DFT results

formula, case, theory, remark, "segregation energy from the Ru lattice interior, most stable bulk site as reference (negative = stable segregation) [eV]"
Pt migration along the hcp Ru (10-11)[1-210] symmetric tilt GB, -, DFT-r2SCAN, this method missed its lab check, -0.07
"Al transport along the coincidence interface of Ru(0001) with TiN(111), N-terminated", "16:13 heterointerface supercell, azimuthal angle 13.9°, misfit strain of 0.3% and 0.3% accommodated in TiN", DFT-r2SCAN, this method missed its lab check; an idealized interface, -0.86
N diffusion along the coincidence interface of Ru(0001) with β-Si3N4(0001), "25:3 heterointerface supercell, azimuthal angle 30°, misfit strain of 2.6% and 2.6% accommodated in Si3N4", RPBE, the same calculation in r2SCAN missed its lab check; an idealized interface, -2.19
Cu diffusion along the coincidence interface of Ru(0001) with N-terminated WC-type TaN(0001), "16:13 heterointerface supercell, azimuthal angle 13.9°, misfit strain of 2.2% and 2.2% accommodated in TaN", DFT-r2SCAN, this method missed its lab check; an idealized interface; not relaxed in its magnetic state, -0.90